DFT results

Within rev-vdW-DF2//r2SCAN+rVV10, pentakis(dimethylamido)tantalum adsorbed on a full inhibitor layer of (dimethylamino)trimethylsilane (bound by SiMe3(NMe2) → SiC5H14N* + ½ H2; 2.0 per nm²) on bare W(110) surface (1.48 nm² cell) (remark: not checked against measurements) is found to have a molecular adsorption energy (negative if bound) of -0.54 eV.